Computed values

When the C_i–B_C pair in 4H-SiC is calculated with DFT (r2SCAN), the binding energy of the complex (positive = bound) for B_C′ + C_i^{×} ⇌ (B_C-C_i)′ is 0.73 eV.

We ran hybrid DFT (HSE06) on Ti on Mg's site next to a vacancy of O in MgO (Fm-3m) and found that its binding energy of the complex (positive = bound) for E_F = E_v + E_g/2 is -0.25 eV, its binding energy of the complex (positive = bound) for n-type limit, E_F = E_c is 0.85 eV and its binding energy of the complex (positive = bound) for neutral defects is 0.59 eV.

We ran hybrid DFT (HSE06) on the Va_Zn–Va_Te pair in ZnTe (F-43m, No. 216) (remark: v_Te can rearrange into a lower defect) and found that its binding energy of the complex (positive = bound) for p-type limit, E_F = E_v is 1.04 eV, its binding energy of the complex (positive = bound) for E_F = E_v + E_g/2 is 1.68 eV, its binding energy of the complex (positive = bound) for n-type limit, E_F = E_c is 0.74 eV and its binding energy of the complex (positive = bound) for neutral defects is 3.17 eV.

When the Sn_Hf–N_O pair in monoclinic HfO2 is calculated with hybrid DFT (HSE06) (remark: the host may rearrange around N_O–Sn_Hf(+5); the host may rearrange around N_O(+6); N_O(+6) may not be converged), the binding energy of the complex (positive = bound) for Fermi level at the host's own trapped hole's level is -0.20 eV.

We ran PBE0 on the Y_Hf–Al_Hf pair in ordered Hf0.5Zr0.5O2 (Pc, No. 7) (ordered arrangement of the alloy atoms) and found that its binding energy of the complex (positive = bound) for Al_Hf′ + Y_Hf′ ⇌ (Al_Hf-Y_Hf)′′ is -0.02 eV.

When the S_N–Mg_B pair in BN (F-43m, No. 216) is calculated with PBE0, the binding energy of the complex (positive = bound) for Mg_B^{×} + S_N^{•} ⇌ (Mg_B-S_N)^{•} is -0.23 eV and the binding energy of the complex (positive = bound) for Mg_B′ + S_N^{•} ⇌ (Mg_B-S_N)^{×} is 0.11 eV.

We ran hybrid DFT (HSE06) on the Cu_i–S_O pair in α-quartz SiO2 (P3221, No. 154) and found that its binding energy of the complex (positive = bound) for E_F = E_v + E_g/2 is 0.51 eV and its binding energy of the complex (positive = bound) for neutral defects is 0.62 eV.

We ran hybrid DFT (HSE06) on Al on Zr's site next to Si on Zr's site in monoclinic ZrO2 (P21/c) (remark: the host may rearrange around Al_Zr–Si_Zr(+1)) and found that its binding energy of the complex (positive = bound) for Al_Zr^{×} + Si_Zr^{•} ⇌ (Al_Zr-Si_Zr)^{•} is 0.89 eV.